Simulation summary

According to PET-OMat-S (machine-learned potential), Ag3Ni3Sn2 in Pm has a lowest zone-centre optic mode frequency (negative when imaginary) of 48.80 cm-1.